First-principles data

Q: What does r²SCAN give for Y2ScIn2 (P4/mbm)?
A: The free-carrier plasma energy without interband screening is 1.85 eV, the unscreened plasma energy (minimum over polarisation directions) is 1.52 eV, the lowest bulk plasmon energy is 12.40 eV, the LSPR quality factor −ε′/ε″ (λ = 633 nm) is 0.29, the total solar absorptance of an opaque surface is 46 % and the fraction of daylight transmitted by a 10-nm-thick film is 42 %.

Task: estimate the r²SCAN result for Y2NiGe6 (No. 38).
Answer: free-carrier plasma energy without interband screening 4.09 eV, unscreened plasma energy (minimum over polarisation directions) 2.31 eV, lowest bulk plasmon energy 16.06 eV, LSPR quality factor −ε′/ε″ (λ = 633 nm) 0.03, total solar absorptance of an opaque surface 40 % and fraction of daylight transmitted by a 10-nm-thick film 22 %